Q: What does r2SCAN with half a core hole give for an O atom (of a hydroxyl; neighbours Ga at 1.93 Å (which has 4 O), Ga at 2.05 Å (5 O), In at 2.57 Å (5 O); H at 0.982 Å; 0.98 Å from the defect) at interstitial H (charge +1; as a hydroxyl; nearest metals Ga at 2.3 Å, Ga at 2.5 Å, In at 3.2 Å, Ga at 3.4 Å and In at 3.5 Å) in amorphous InGaZnO4 (cooled at 270 K/ps) (1 eV broadening, energy scale calibrated to ZnO's measured peak) (remark: not checked against measurements; a learned potential made the glass; includes a lasting rearrangement of the glass)?
A: The peak photoabsorption cross section in the single-peaked O K-edge spectrum is 2.02 Mb.